Calculated properties

Task: estimate the DFT-LDA result for the BaSrSi(110) surface (F$\bar{4}$3m) (film thickness 10.9 Å).
Answer: ionization potential 2.04 eV

Q: What does DFT-LDA give for the KICl$_2$(001) surface (C2/c) (film thickness 8.7 Å)?
A: The ionization potential is 6.51 eV.

Task: estimate the WC result for the MgCd$_3$HgTe$_5$(010) surface (Cm) (film thickness 4.6 Å).
Answer: ionization potential 5.41 eV

Task: estimate the r²SCAN result for a (010)-oriented slab of In$_5$P$_4$Sb (approximately 11 Å thick, {110} in cubic notation).
Answer: ionization potential 4.78 eV

Task: estimate the HISS+SOC result for the PBr$_5$(001) surface (Pbcm) (film thickness 8.4 Å).
Answer: ionization potential 6.80 eV

Q: What does r²SCAN+D3(BJ) give for the (110) surface of In2PSb (I-42d) (8.8 Å film)?
A: The ionization potential is 5.08 eV.

Q: What does HISS give for the K$_4$InBr$_5$(001) surface (I4/m) (film thickness 6.5 Å)?
A: The ionization potential is 5.93 eV.

Q: What does r²SCAN+rVV10 give for a substitutional Pt impurity at the Ni site in a sheet of Sn$_2$NiF$_6$ (on 1 of 4 sublattice sites)?
A: The ionization potential is 6.81 eV.

Q: What does r²SCAN+SOC give for the Ba$_2$MgF$_6$(10$\bar{1}$0) surface (P$\bar{3}$m1) (film thickness 9.9 Å)?
A: The ionization potential is 6.22 eV.

Task: estimate the r²SCAN result for the CuPt-ordered Ga$_2$PAs(11$\bar{2}$0) surface (film thickness 7.8 Å).
Answer: ionization potential 5.40 eV

Task: estimate the SG4 result for the Mg$_2$HgZnTe$_4$(11$\bar{2}$0) surface (P3m1) (film thickness 9.0 Å).
Answer: ionization potential 5.35 eV

Task: estimate the optPBE-vdW result for the La$_2$OSe$_2$(110) surface (Cmc2$_1$) (film thickness 12.0 Å).
Answer: ionization potential 5.13 eV